DFT results

* Ta2WMo2 (Fmmm), uniaxial strain ε = -0.8% along [001]: PBEsol volume 16.2 Å^3/atom